wurtzite AlSb (P63mc) (+1.5% biaxial strain in the (0001) plane, other dimensions held) was studied in GGA-PBEsol, where its elastic strain energy equals 5.165 meV/atom and its mean biaxial stress (tension positive) equals 1.863 GPa.